## RbK2Bi [P-6m2], Sr substituting for K (next to 3 Bi and 6 K), 1 in 12
MS1 results
remark: doubtful: it includes the strain energy of another functional's geometry
substitutional energy: -0.28 eV